DFT results

Bi6LaCa [P4/mmm] was studied in r2SCAN+rVV10, where its optical absorption per unit volume of a small spherical particle in water between 400 and 700 nm equals 13 μm²/μm³ and its optical absorption per unit volume of a small spherical particle in water between 700 and 1350 nm equals 3.3 μm²/μm³.
ordered Sr0.5Ca0.5SnP [P4mm] was studied in r2SCAN+rVV10, where its optical absorption per unit volume of a small spherical particle in water between 400 and 700 nm equals 21 μm²/μm³ and its optical absorption per unit volume of a small spherical particle in water between 700 and 1350 nm equals 11 μm²/μm³.
ZnZr2Ge [P21/m] was studied in r2SCAN, where its optical absorption per unit volume of a small spherical particle in water between 400 and 700 nm equals 14 μm²/μm³ and its optical absorption per unit volume of a small spherical particle in water between 700 and 1350 nm equals 7.4 μm²/μm³.
Within r2SCAN, AgRhSr2C [P4/mmm] is found to have an optical absorption per unit volume of a small spherical particle in water between 400 and 700 nm of 25 μm²/μm³ and an optical absorption per unit volume of a small spherical particle in water between 700 and 1350 nm of 6.6 μm²/μm³.
PtIrLa [P-6m2] was studied in r2SCAN, where its optical absorption per unit volume of a small spherical particle in water between 400 and 700 nm equals 9.3 μm²/μm³ and its optical absorption per unit volume of a small spherical particle in water between 700 and 1350 nm equals 2.0 μm²/μm³.
Within r2SCAN, GaIn5Pd6 [Cmmm] is found to have an optical absorption per unit volume of a small spherical particle in water between 400 and 700 nm of 28 μm²/μm³ and an optical absorption per unit volume of a small spherical particle in water between 700 and 1350 nm of 4.0 μm²/μm³.
ZrYSb2 [R-3m] was studied in r2SCAN+rVV10, where its optical absorption per unit volume of a small spherical particle in water between 400 and 700 nm equals 13 μm²/μm³ and its optical absorption per unit volume of a small spherical particle in water between 700 and 1350 nm equals 8.8 μm²/μm³.
Within r2SCAN, SnPtPdNi [P4/nmm] is found to have an optical absorption per unit volume of a small spherical particle in water between 400 and 700 nm of 20 μm²/μm³ and an optical absorption per unit volume of a small spherical particle in water between 700 and 1350 nm of 5.3 μm²/μm³.
Within r2SCAN, ZnGa3Sn [P21/m] is found to have an optical absorption per unit volume of a small spherical particle in water between 400 and 700 nm of 6.3 μm²/μm³ and an optical absorption per unit volume of a small spherical particle in water between 700 and 1350 nm of 1.6 μm²/μm³.
Within r2SCAN, InAu2Ni2 [Imma] is found to have an optical absorption per unit volume of a small spherical particle in water between 400 and 700 nm of 18 μm²/μm³ and an optical absorption per unit volume of a small spherical particle in water between 700 and 1350 nm of 5.6 μm²/μm³.
AgPtBa2N [P4/mmm] was studied in r2SCAN+rVV10, where its optical absorption per unit volume of a small spherical particle in water between 400 and 700 nm equals 20 μm²/μm³ and its optical absorption per unit volume of a small spherical particle in water between 700 and 1350 nm equals 11 μm²/μm³.
Within r2SCAN, ZnSc2P [Amm2] is found to have an optical absorption per unit volume of a small spherical particle in water between 400 and 700 nm of 14 μm²/μm³ and an optical absorption per unit volume of a small spherical particle in water between 700 and 1350 nm of 10 μm²/μm³.
Within r2SCAN, Sn4Pt3RhLa2 [P-4m2] is found to have an optical absorption per unit volume of a small spherical particle in water between 400 and 700 nm of 21 μm²/μm³ and an optical absorption per unit volume of a small spherical particle in water between 700 and 1350 nm of 6.9 μm²/μm³.
Within r2SCAN, Ni2YLaB2N2 [P4mm] is found to have an optical absorption per unit volume of a small spherical particle in water between 400 and 700 nm of 20 μm²/μm³ and an optical absorption per unit volume of a small spherical particle in water between 700 and 1350 nm of 14 μm²/μm³.
Within r2SCAN, Zn3PtIrRhY3 [P-6] is found to have an optical absorption per unit volume of a small spherical particle in water between 400 and 700 nm of 17 μm²/μm³ and an optical absorption per unit volume of a small spherical particle in water between 700 and 1350 nm of 4.8 μm²/μm³.
Within r2SCAN, In2MgCa [P4/mmm] is found to have an optical absorption per unit volume of a small spherical particle in water between 400 and 700 nm of 17 μm²/μm³ and an optical absorption per unit volume of a small spherical particle in water between 700 and 1350 nm of 2.3 μm²/μm³.
CoLuGe2 [Cmcm] was studied in r2SCAN, where its optical absorption per unit volume of a small spherical particle in water between 400 and 700 nm equals 15 μm²/μm³ and its optical absorption per unit volume of a small spherical particle in water between 700 and 1350 nm equals 8.1 μm²/μm³.
NiSbAs [Pmn21] was studied in r2SCAN, where its optical absorption per unit volume of a small spherical particle in water between 400 and 700 nm equals 9.6 μm²/μm³ and its optical absorption per unit volume of a small spherical particle in water between 700 and 1350 nm equals 3.7 μm²/μm³.
InAuZr2 [P4/mmm] was studied in r2SCAN, where its optical absorption per unit volume of a small spherical particle in water between 400 and 700 nm equals 17 μm²/μm³ and its optical absorption per unit volume of a small spherical particle in water between 700 and 1350 nm equals 6.1 μm²/μm³.
Within r2SCAN, AgCuPd [C2/m] is found to have an optical absorption per unit volume of a small spherical particle in water between 400 and 700 nm of 23 μm²/μm³ and an optical absorption per unit volume of a small spherical particle in water between 700 and 1350 nm of 5.5 μm²/μm³.
Within r2SCAN, InPd3Ba2 [R-3m] is found to have an optical absorption per unit volume of a small spherical particle in water between 400 and 700 nm of 22 μm²/μm³ and an optical absorption per unit volume of a small spherical particle in water between 700 and 1350 nm of 7.5 μm²/μm³.
Within r2SCAN, AuPdZr [I4mm] is found to have an optical absorption per unit volume of a small spherical particle in water between 400 and 700 nm of 10 μm²/μm³ and an optical absorption per unit volume of a small spherical particle in water between 700 and 1350 nm of 5.7 μm²/μm³.
Within r2SCAN, In6PtSr2 [P-3m1] is found to have an optical absorption per unit volume of a small spherical particle in water between 400 and 700 nm of 20 μm²/μm³ and an optical absorption per unit volume of a small spherical particle in water between 700 and 1350 nm of 3.5 μm²/μm³.
Within r2SCAN+rVV10, C20H8NiS12 [P-1] is found to have an optical absorption per unit volume of a small spherical particle in water between 400 and 700 nm of 3.1 μm²/μm³ and an optical absorption per unit volume of a small spherical particle in water between 700 and 1350 nm of 2.6 μm²/μm³.